We ran HSE06 hybrid DFT on orthorhombic WO3 [#60] (remark: doubtful: two programs disagree under PBEsol) and found that its computed smallest direct gap is 2.742 eV. In experiments on WO3 (P21/c), the smallest direct gap is 3.5 eV (direct optical gap, photoelectrochemical).

When Ca3La3AlGa2Si3 [C2] is calculated with PET-OMat-S (machine-learned potential), the lowest optical phonon at the zone centre (negative if imaginary) is 84.28 cm⁻¹.